First-principles data

r²SCAN run on C on O's site near the interface of amorphous HfO2 on amorphous In3GaZn2O8, 2.5 Å into the amorphous In3GaZn2O8 from interface 1 (remark: one site in one model; shallow levels aren't counted; includes a wider rearrangement of the stack; its depth differs with its charge) finished: lowest-formation-energy charge state across the whole amorphous In₃GaZn₂O₈ band gap = 6 e